Task: estimate the r2SCAN result for the (10-11) surface of TlSc4S3 (P63/mmc).
Answer: surface energy per unit area 0.97 J/m2

Task: estimate the r2SCAN result for NaGaP (P3̄m1).
Answer: calculated band gap 0.00 eV

Task: estimate the r2SCAN result for the (100) surface of Hg2Ge2As3P (C2).
Answer: surface energy per unit area 0.55 J/m2

Q: What does r2SCAN give for ordered Cs₀.₅Li₀.₅Cl (C2/c)?
A: The ΔE_f is -2.18 eV per atom.

Q: What does r2SCAN give for Sm₃CoGa₂ (Pnma)?
A: The rigidity modulus is 19 GPa and the modulus of elasticity in tension is 51 GPa.

Q: What does r2SCAN+U give for In3CrF6 (R-3)?
A: The cell volume per atom is 16.5 Å3/atom.

Q: What does r2SCAN+rVV10 give for a C₂₂H₄O₂F₈(001) slab (P1̄)?
A: The ionization potential is 6.42 eV.

Task: estimate the HSE06 result for Sr₃MoN₄ (Pbca).
Answer: calculated band gap 3.28 eV

Task: estimate the r2SCAN result for TbFe₄Al₈ (I4/mmm).
Answer: cell volume per atom 14.6 Å3/atom

Task: estimate the r2SCAN result for NdCoZn₄ (P6̄m2) (remark: 4f moments left out).
Answer: net magnetization 0.00 μB per atom

Q: What does derived from the RPA on the spins' coupling (on r2SCAN+U's orbitals) give for ZrMoO₄ (I4₁/amd) (remark: too small to rank the orders)?
A: The E_FM − E_AFM for the lowest antiparallel configuration (RPA) is 1.3 meV per magnetic atom.

Task: estimate the r2SCAN result for Li₄RuH₅ (I4/m).
Answer: bulk modulus 52 GPa